* m-zirconia, oxygen vacancy paired with niobium incorporated on the zirconium sublattice, charge -2, spin 1/2, on the O site with 4 Zr at a mean 2.21 Å, about C1 symmetry, nucleus: Zr with 6 O at 2.08 to 2.26 Å, 3.2 Å from the atom with the most spin: DD-PBE0 on HSE06 geometries (remark: not checked against measurements) quadrupolar coupling constant of ⁹¹Zr -27.8 MHz